1. ClPPd₂Sb₂ (P2₁): r2SCAN avg. NN distance at the Cl site (4 neighbors) 2.743 Å